Simulation summary

Q: What does PBEsol give for AuRhO2 in P63/mmc (remark: doubtful: the gap is so narrow that the bands may be inverted)?
A: The hole effective mass (harmonic mean over directions) is 3.427 m_e.

Q: What does r²SCAN give for orthorhombic Pb₃O₄ in Pbam, #55 (+1% isotropic strain within the (001) plane)?
A: The hole effective mass (harmonic mean over directions) is 0.589 m_e, the E_strain is 0.843 meV per atom and the average in-plane normal stress (+ tensile, − compressive) is 0.767 GPa.

Task: estimate the PBEsol result for rhombohedral LaSiO in R3̄m, #166.
Answer: hole effective mass (harmonic mean over directions) 1.400 m_e

Q: What does HSE06 give for trigonal BaMg₂P₂O₈ in P3̄, #147 (-1% isotropic strain within the (0001) plane) (remark: doubtful)?
A: The hole effective mass (harmonic mean over directions) is 5.704 m_e.

Q: What does PBEsol give for rhombohedral Na₅H₄F in R3̄m, #166 (-1% isotropic strain within the (0001) plane)?
A: The hole effective mass (harmonic mean over directions) is 2.069 m_e, the E_strain is 0.701 meV per atom and the average in-plane normal stress (+ tensile, − compressive) is -0.688 GPa.

Task: estimate the SCAN result for tetragonal YVO₄ in I4₁/amd, #141 (+2% biaxial strain in (100), no Poisson relaxation).
Answer: hole effective mass (harmonic mean over directions) 4.327 m_e

Task: estimate the r²SCAN result for monoclinic FeBiTe in P2₁/c, #14 (constrained to the FeSbTe lattice).
Answer: hole effective mass (harmonic mean over directions) 0.461 m_e

Q: What does rVV10 give for monoclinic C₂H₆N₄Se₂ in P2₁/c, #14 (+0.5% isotropic strain within the (001) plane) (remark: doubtful: the cell may not be fully relaxed)?
A: The hole effective mass (harmonic mean over directions) is 1.270 m_e, the E_strain is 0.106 meV per atom and the average in-plane normal stress (+ tensile, − compressive) is 0.018 GPa.

Task: estimate the vdW-DF result for rhombohedral Ge₆SnSe₈ in R3̄, #148.
Answer: hole effective mass (harmonic mean over directions) 0.974 m_e

Task: estimate the r²SCAN result for CdCN2 in P63/mmc (remark: doubtful).
Answer: hole effective mass (harmonic mean over directions) 0.745 m_e

Q: What does GLLB-SC give for MgCd6ZnS8 in P-42m (at 2 GPa)?
A: The hole effective mass (harmonic mean over directions) is 0.464 m_e.

Q: What does r2SCAN+rVV10 give for beta-Si₃N₄ (-2.4% uniaxial deformation along [0001], cell otherwise fixed)?
A: The hole effective mass (harmonic mean over directions) is 1.125 m_e, the E_strain is 11.05 meV per atom and the uniaxial stress (tension positive) is -14.56 GPa.